[transition-state theory on rev-vdW-DF2//r2SCAN+rVV10] amorphous Si3N4 with surface densities of 4.3 NH2 and 4.3 NH per nm², reaction N-H* + Mo(NtBu)2(NMe2)2 → N-Mo(NtBu)(NHtBu)(NMe2)2* (Mo(NtBu)2(NMe2)2 = bis(tert-butylimido)bis(dimethylamido)molybdenum), 10 Pa gas pressure, 2.33 nm² cell (remark: this method missed its lab check on sticking probabilities; a lower path may exist; its edge-sharing tetrahedra may be unusually reactive; one patch of a glass that a learned potential made; the product can fall back, so it assumes a further step that takes 1 s; the slab has a lower form; with estimated vibrations): lg(r_net / s⁻¹) per site, competing pathways excluded, T = 150 °C = -12.9, lg(r_net / s⁻¹) per site, competing pathways excluded, T = 250 °C = -13.9, lg(r_net / s⁻¹) per site, competing pathways excluded, T = 350 °C = -14.6, lg(r_net / s⁻¹) per site, competing pathways excluded, T = 450 °C = -15.1
[r2SCAN+rVV10] distorted cubic TaN(100) without adsorbates, surface N atom (bonded to 5 Ta, and to Mo of the adsorbate; 0.6 Å below the adsorbate-free surface's top heavy atom) beside intact adsorbed MoF6, adsorbed at a surface density of 0.65 × 10¹⁴ per cm² (remark: the thin slab distorts; the surface is metastable, as it has a lower form; at best metastable, as a reacted form is lower): minimum bond distance r_min(N–Ta) = 2.19 Å, length of the longest nitrogen–tantalum bond = 2.31 Å, bond length between surface N and adsorbate Mo = 2.19 Å
[r2SCAN+rVV10] Cu2O(100) model of the Cu native oxide, with 5.6 bridging OH sites per nm², dichlorobis(cyclopentadienyl)hafnium adsorbed, cell footprint 1.43 nm²: change in surface dipole moment per simulation cell upon adsorption (positive when its positive end faces outward) = 0.34 e Å, zero-point energy (ZPE) contribution to the adsorption energy = 0.02 eV, molar entropy of adsorption (harmonic) at 250 °C and 1 bar = -204 J/(mol K)
[r2SCAN+rVV10] tetragonal (P42/nmc) ZrO2 with Zn on 3.12% of the cation sites and Mo on 3.12% of the cation sites, stress-free, one quasi-random Zr30ZnMoO64 cell: mean Zn charge state from Bader partitioning, positive for electron loss = 1.40 e, mean Zr charge state from Bader partitioning, positive for electron loss = 2.70 e, mean Mo charge state from Bader partitioning, positive for electron loss = 2.82 e, mean O charge state from Bader partitioning, positive for electron loss = -1.33 e
[HSE06 on r2SCAN geometries] melt-quenched amorphous InGaZnO4 (quench rate 270 K/ps), O atom (of a hydroxyl; neighbours Zn at 1.94 Å (which has 4 O), Ga at 2.13 Å (5 O), In at 2.39 Å (6 O); H at 0.991 Å; 0.99 Å from the defect) at interstitial H (charge -1; as a hydroxyl; nearest metals Zn at 2.1 Å, Ga at 2.3 Å, Ga at 2.5 Å, In at 2.9 Å and In at 3.2 Å) (remark: such values missed their lab check; a learned potential made the glass; metals trap two of the electrons, and in HSE06 such forms are almost never as stable as charge +1; includes a lasting rearrangement of the glass; the sign means little, as η is near 1): ¹⁷O quadrupole coupling constant (C_Q) = 4.84 MHz, η_Q = 0.79
[HSE06] 4H-silicon carbide, defect pair of a missing C atom and a missing Si atom (VC–VSi), 4H polytype, charge 0, spin 1, on the hexagonal site of Si and the quasi-cubic site of C, about Cs symmetry, nucleus: Si with 4 C at 1.83 to 1.91 Å, 1.83 Å from the atom with the most spin, mean of 2 alike, the highest in isotropic coupling's size of 3 such (remark: the ground state is unsure; the isotropic part lacks core polarization): ²⁹Si isotropic hyperfine coupling constant = 12.5 MHz, anisotropic HF interaction constant b for ²⁹Si (defined by A∥ = a + 2b) = -0.32 MHz
[transition-state theory on rev-vdW-DF2//r2SCAN+rVV10] H-terminated Si(001)-(2×1) apart from the reaction site, with one Sn atom in the nearest equivalent top-layer site not bonded to the reaction site, reaction SiHCl3(g) → SiHCl2* + Cl* (dissociative adsorption) at the two atoms of one dimer (bare Si and bare Si), cell cross-section 2.36 nm² parallel to the surface (remark: r2SCAN+rVV10 missed its lab check on barriers): log10 of the surface reaction rate constant in s⁻¹, starting from the adsorbed state, at 800 °C = 10.9, log10 of the surface reaction rate constant in s⁻¹, starting from the adsorbed state, at 1000 °C = 11.1
[transition-state theory on ωB97M-V//PBE0-D3(BJ)] the gas-phase reaction ZrCp(NMe2)3 + HF → ZrF(NMe2)3 + CpH (remark: not checked against measurements; the barrier from the reactants' complex may be much higher): log10(k′/s⁻¹), with k′ the pseudo-first-order rate constant at 100 Pa co-reactant and 200 °C = -1.3, log10(k′/s⁻¹), with k′ the pseudo-first-order rate constant at 100 Pa co-reactant and 300 °C = -0.6, log10(k′/s⁻¹), with k′ the pseudo-first-order rate constant at 100 Pa co-reactant and 400 °C = -0.1
[PBE0-D3(BJ)//ωB97X-D3(BJ)] gas-phase dissociative ionization e⁻ + MoCl5(NHMe2) → MoCl5 + HNMe2⁺ + 2 e⁻ (remark: not checked against measurements): thermodynamic threshold energy at 0 K = 9.19 eV
[r2SCAN on r2SCAN+rVV10 geometries] bare Mo(110), C atom (in C2H5; bonded to 2 H and C, and to 3 Mo of the surface; one of 2 alike) of the adsorbed product of the step ZnEt* → Zn* + Et* (earlier: ZnEt2 dissociates at its bond to Et), coverage 0.89 per nm² (remark: the product may have lower forms): Bader charge on C in the ground state = -0.48 e, final-state partial charge on C from Bader analysis, including the charge of the core hole = -1.23 e, screening electrons gained by the adsorbate with the core hole (Bader count, which overstates charge transfer) = 0.66, spread of initial-state C 1s binding-energy shifts over like sites (maximum minus minimum) = 0.12 eV
[HSE06] ordered In0.125Al0.875N (#8), In-site Nb (NbIn), atomically ordered alloy: Nb–N nearest-neighbour bond length for charge +2 = 1.92 Å, displacement of Nb from the lattice site in charge state +2 = 0.04 Å, Nb–N nearest-neighbour bond length for charge +1 = 1.96 Å, displacement of Nb from the lattice site in charge state +1 = 0.11 Å, Nb–N nearest-neighbour bond length for charge 0 = 2.03 Å, displacement of Nb from the lattice site in charge state 0 = 0.25 Å
[CCSD(T)//ωB97X-D3(BJ)] appearance of O⁺ from gaseous VOBr2 under electron impact (co-products: VBr2 + 2 e⁻) (remark: not checked against measurements; a large triples correction): thermodynamic threshold energy at 0 K = 19.58 eV
[r²SCAN] quartz-type germanium dioxide, Ge-site Zn (ZnGe): net atomic charge of Zn from Bader analysis, defect charge state -2 = 1.36 e
[r2SCAN+rVV10 on rev-vdW-DF2 geometries] bare (0001)-oriented α-Al2O3 substrate, ordered monolayer of the carboxylic acid C12H24O3 (R-COOH → RCOO* + H*, R = 11-hydroxyundecyl, H* on a surface anion), coverage 3.41 molecules nm⁻², 2 per surface cell (remark: this kind of calculation missed its lab check; such changes were mostly too negative): coating-induced vacuum level shift without band bending = -1.31 eV
[r2SCAN-D4//ωB97X-D3(BJ)] gas-phase ion-pair formation e⁻ + GaCl2(SMe) → GaCl(SMe)⁺ + Cl⁻ + e⁻ (remark: not checked against measurements): thermodynamic threshold energy at 0 K = 8.09 eV
[r2SCAN-D4//ωB97X-D3(BJ)] removal of one oxygen atom from an isolated ReO2H molecule to leave Re(O)H (remark: not checked against measurements; a ground state's spin is unsure): bond strength (BDE, 0 K) = 7.08 eV
[HSE06 on r2SCAN geometries] amorphous oxide of In and Zn in the atomic ratio 2:1, O atom (neighbours In at 2.13 Å (which has 6 O), In at 2.16 Å (4 O), In at 2.20 Å (5 O), In at 2.57 Å (6 O); 2.88 Å from the defect) at an O vacancy holding one H (charge -1; as H on metal; the missing O was bonded to 3 In; nearest metals In at 2.0 Å, In at 2.0 Å, In at 2.2 Å, In at 3.3 Å and In at 3.8 Å) (remark: such values missed their lab check; a learned potential made the glass; the structure isn't a minimum in HSE06; it may ionize in a larger cell; metals trap two of the electrons, and in HSE06 such forms are almost never as stable as charge +1; includes a lasting rearrangement of the glass): ¹⁷O quadrupole coupling constant (C_Q) = 2.95 MHz, η_Q = 0.79
[LDA] polar orthorhombic (Pca21) Hf0.5Zr0.5O2 with La on 6.25% of the cation sites and compensating vacancies on 1.56% of the O sites, (111) film at +1% biaxial strain, one quasi-random Hf15Zr15La2O63 cell, uniform polarization reversal with oxygen crossing the cation planes, through Pbcm (remark: the same calculation in r2SCAN+rVV10 missed its lab check; real films switch at far lower fields): theoretical intrinsic coercivity from the steepest slope of the polarization-reversal path, forward = 18.8 MV/cm, intrinsic coercive field from the maximum slope of the switching path, backward = 17.3 MV/cm
[r2SCAN+rVV10] ZnO (wurtzite), Mg content 16.7% of cation sites, (0001) film, biaxial strain ε = +3%, one Zn40Mg8O48 quasirandom cell, lowest-lying unconstrained +P to −P path found, 48 f.u. (remark: not checked against measurements): polarisation switching barrier = 48.4 meV per formula unit
[r²SCAN] ruthenium (#194), F interstitial defect (F_i), F at its preferred site, with 4 Ru in its coordination shell: q_Bader(F) = -0.69 e, fluorine atomic volume V from Bader partitioning = 6.7 Å3
[r²SCAN] amorphous multicomponent oxide with In, Ga and Zn cations in a mole ratio of 3:1:2, In atom (with a share of the trapped electrons; neighbours O at 2.14, 2.18, 2.22, 2.23 and 2.40 Å; nearest metal Ga at 3.06 Å; 1.94 Å from the defect) at an O vacancy (charge 0; the missing O was bonded to 2 In, 1 Ga and 1 Zn; nearest metals Ga at 1.5 Å, In at 1.9 Å, Zn at 2.0 Å, In at 2.6 Å and Ga at 3.0 Å) (remark: not checked against measurements; a learned potential made the glass; with the core hole its sign may differ): initial-state In 1s core-level binding energy shift relative to the In average in the defect-free film = 0.07 eV, ΔE_B(In 1s, initial state) with respect to the same site in the defect-free cell = 0.41 eV
[r2SCAN+rVV10] fluorinated monoclinic ZrO2(-111), with 18.0 F per nm², band of the Zr-F stretch of F bonded to two Zr (mixed with the antisymmetric Zr-F stretch of F bonded to three Zr; skeletal bend at Zr bonded to five F and three O; 6 modes per cell), cell covering 1.3 square nanometres (remark: not checked against measurements; less sure, as it couples to atoms that were held): out-of-plane IR intensity per cell = 63 km/mol
[rev-vdW-DF2//r2SCAN+rVV10] biaxially strained (+3.0%) clean Si(001)-(2×1), reaction SiH2Cl2(g) → SiHCl2* + H* (dissociative adsorption) at the two atoms of one dimer (bare Si and bare Si), cell cross-section 2.51 nm² parallel to the surface (remark: r2SCAN+rVV10 missed its lab check on barriers): E_a (relative to the adsorbed state) = 0.24 eV, ΔE_TS with reactants at infinite separation as reference = -0.21 eV, backward reaction barrier = 2.02 eV, energetic span of the reaction path (largest rise from any state to a later one) = 0.24 eV
[PBEsol] ZnO (wurtzite), Be content 25% of cation sites, (0001)-oriented film at +1% biaxial strain, single Zn36Be12O48 special quasirandom structure, monodomain (remark: not checked against measurements): stiffness tensor element c11 = 227 GPa, stiffness tensor element c12 = 118 GPa, stiffness tensor element c13 = 106 GPa, stiffness tensor element c33 = 229 GPa, stiffness tensor element c44 = 51 GPa